crystal & symmetry & system & theory & remark & result & measured \\
\hline
Sc6Ru5Co & Immm & (001) surface plane, 13.4 Å thin film & MACE-MPA-0 (machine-learned potential) & - & surface energy σ 1.83 J/m^2 & - \\
SrHN & Cmcm & substitutional S impurity at the N site (SN), 1 in every 16 substituted & DFT (PBEsol) & doubtful: the cell isn't fully relaxed & total spin magnetic moment of the cell 1 μB; maximum atom-resolved spin moment 0.235 μB & - \\
InGa3Al4P8 & R3m & neutral missing P atom (VP) (site 8 of 8), 48 atoms per supercell & DFT (PBEsol) & - & theoretical ε(lowest unoccupied) − ε(highest occupied) 0.000 eV & - \\
IrPdGe2 & Pmn21 & (010) surface, 11.1 Å film & DFT (PBEsol) & - & workfunction 4.71 eV & - \\
CrSi & P4/nmm & - & DFT (LDA) & doubtful: it includes the strain energy of another functional's geometry & formation energy -0.33 eV/atom & CrSi (P213): formation enthalpy = -53.3 kJ/mol (298 K, Knudsen effusion mass spectrometry) \\
NiAl2O4 & I4_1/amd & substitutional Mn impurity at the Al site (MnAl), 1 in every 8 substituted & DFT (PBEsol) & - & a 5.710 Å; lattice parameter c 8.081 Å; average distance from the dopant site to its 6 nearest neighbors 1.920 Å; relative change in mean atomic volume 0.315 % & - \\
HfNi3Ge2 & P63/mmc & neutral Hf vacancy, 36-atom cell, from the pure elements & PET-OMat-S (machine-learned potential) & - & formation enthalpy 2.78 eV & - \\
CaNiSiGe2 & I4mm & (100) surface plane, 6.3 Å thin film & DFT (r2SCAN) & doubtful & near-Fermi-level density of states (DOS, window half-width ≈ 0.2 eV) 0.451 states/eV per atom & - \\
Nb2C & P-3m1 & (10-10) surface, 13.5 Å film & DFT (r2SCAN) & doubtful: it includes the strain energy of another functional's geometry & surface energy σ 3.24 J/m^2 & - \\
sillimanite (Al2SiO5) & Pnma & Ni substituting for Al (6-fold site), 1 in 8 & PBEsol+SOC & - & total spin magnetic moment of the cell 1.001 μB; maximum atom-resolved spin moment 0.786 μB; magnitude of the largest atomic orbital magnetic moment 0.074 μB & - \\
Zr5Pb3Se & P6_3/mcm & substitutional P impurity at the Se site (PSe), 1 in every 4 substituted & DFT (LDA) & doubtful: it includes the strain energy of another functional's geometry & substitution energy E_sub -0.41 eV & - \\
Pd3InSn2 & C2/m & substitutional Cd impurity at the In site (CdIn), 1 in every 6 substituted & DFT (PBEsol) & - & near-Fermi-level density of states (DOS, window half-width ≈ 0.4 eV) 0.432 states/eV per atom & - \\
Rb2CaBr4 & C2/m & (001) surface plane, 8.1 Å thin film & hybrid DFT (HSE06) & - & electron affinity χ 1.33 eV & - \\
Ba2Bi2NiTe2O12 & R-3 & - & N12-SX & - & theoretical band gap 4.47 eV & - \\
Ag2SiSeTe2 & Cmc21 & (010) surface, 7.4 Å film & DFT (PBEsol) & - & surface energy σ 0.15 J/m^2 & - \\
Cs3H2F & I4/mmm & - & PET-MAD-S 1.6 (machine-learned potential) & - & V/N 30.0 Å³/atom & - \\